Calculated properties

Crystal & Space group & Case & Method & Remark & Result \\
\hline
ordered Ga$_{0.8}$Al$_{0.2}$Sb & #160 & Sb$_\text{Al}$ & DD-RSH-CAM & further charges may be stable & transition level above valence band (+2/+1) 0.31 eV; transition level below conduction band (+2/+1) 0.77 eV; transition level above valence band (+1/0) 0.75 eV; transition level below conduction band (+1/0) 0.33 eV \\
FeSrN$_{2}$ & #14 & - & r2SCAN & - & mean Bader basin volume (Sr) 17.5 Å³; mean Bader basin volume (Fe) 9.2 Å³; mean Bader basin volume (N) 15.8 Å³ \\